Formula & Case & Functional & Remark & Result \\
\hline
low-density amorphous structure of InGaZnO$_4$ at 5.53 grams per cubic centimetre & O atom (bonded to 1 In, 1 Ga and 2 Zn at 1.87 to 2.21 Å), undefected host, quenched structure no. 4 & LAK on r2SCAN geometries & such values missed their lab check; a learned potential made the glass & ¹⁷O quadrupolar coupling constant C_Q -1.87 MHz \\
amorphous In-Ga-Zn-O (In:Ga:Zn = 1:1:4) & O atom (bonded to 1 Ga and 3 Zn at 1.82 to 2.13 Å), undefected host, quenched structure no. 3 & HSE06 on r2SCAN geometries & such values missed their lab check; a learned potential made the glass; the sign means little, as η is near 1 & ¹⁷O quadrupolar coupling constant C_Q 2.82 MHz \\
amorphous Ga2O3 & O atom (bonded to 3 Ga at 1.88 to 1.99 Å), defect-free, quenched sample 3 & LAK on r2SCAN geometries & such values missed their lab check; a learned potential made the glass & ¹⁷O quadrupolar coupling constant C_Q 6.01 MHz \\
amorphous In-Ga-O with In:Ga = 1:1 & O atom (bonded to 1 In and 2 Ga; 2.25 Å from the defect) at interstitial H (charge -1; as H on metal; nearest metals Ga at 1.7 Å, Ga at 2.2 Å, In at 2.3 Å, In at 2.9 Å and Ga at 3.1 Å) & LAK on r2SCAN geometries & such values missed their lab check; a learned potential made the glass; usually not the lowest form at this charge; includes a lasting rearrangement of the glass & ¹⁷O quadrupolar coupling constant C_Q 5.54 MHz \\
amorphous In-Ga-Zn oxide (In:Ga:Zn = 1:1:2) & O atom (bonded to 3 Ga at 1.89 to 1.91 Å), defect-free, quenched sample 2 & r2SCAN with semicore states & such values missed their lab check; a learned potential made the glass & ¹⁷O quadrupolar coupling constant C_Q 5.56 MHz \\
amorphous In-Zn-O with In:Zn = 1:3 & O atom (bonded to 3 Zn; 3.32 Å from the defect) at interstitial H (charge -1; as H on metal; nearest metals Zn at 1.7 Å, Zn at 1.7 Å, Zn at 2.6 Å, Zn at 2.6 Å and Zn at 2.7 Å) & HSE06 on r2SCAN geometries & such values missed their lab check; a learned potential made the glass; usually not the lowest form at this charge; the sign means little, as η is near 1 & ¹⁷O quadrupolar coupling constant C_Q 4.22 MHz \\
amorphous In-Ga-Zn-O (In:Ga:Zn = 1:3:2) & O atom (bonded to 1 In and 3 Ga; to 3 Ga without the defect; 3.65 Å from the defect) at an O vacancy holding two H (charge 0; as two H on metals; the missing O was bonded to 2 In, 1 Ga and 1 Zn; nearest metals In at 1.6 Å, Ga at 1.8 Å, Zn at 2.7 Å, In at 3.3 Å and Ga at 3.8 Å) & HSE06 on r2SCAN geometries & such values missed their lab check; a learned potential made the glass; the structure isn't a minimum in HSE06; includes a lasting rearrangement of the glass; the sign means little, as η is near 1 & ¹⁷O quadrupolar coupling constant C_Q -1.96 MHz \\
amorphous In-Zn oxide (In:Zn = 1:5) & O atom (neighbours Zn at 1.99 Å (which has 4 O), In at 2.05 Å (5 O), In at 2.12 Å (5 O); 3.88 Å from the defect) at an O vacancy holding two H (charge 0; as two H on metals; the missing O was bonded to 1 In and 3 Zn; nearest metals Zn at 2.0 Å, Zn at 2.1 Å, In at 2.4 Å, Zn at 2.6 Å and Zn at 2.6 Å) & LAK on r2SCAN geometries & such values missed their lab check; a learned potential made the glass; the sign means little, as η is near 1 & ¹⁷O quadrupolar coupling constant C_Q -4.21 MHz; asymmetry parameter of the nuclear quadrupole interaction 0.94 \\